Calculated properties

With CCSD(T)//ωB97X-D3(BJ), we obtain for the gas-phase dissociative ionization e⁻ + MoO2(OEt) → MoO2⁺ + OEt + 2 e⁻ (remark: not checked against measurements; some of this molecule's thresholds have a large triples correction; a structure keeps a stray imaginary mode) a thermochemical threshold energy at 0 K of 13.06 eV.
With LAK on r²SCAN geometries, we obtain for an O atom (bonded to 3 In at 2.10 to 2.22 Å) in In-Ga-Zn oxide (amorphous, 3:1:2 metal atomic ratio) (no defects, quench #5) (remark: such values missed their lab check; a learned potential made the glass) a quadrupole coupling C_Q of ¹⁷O of 5.31 MHz.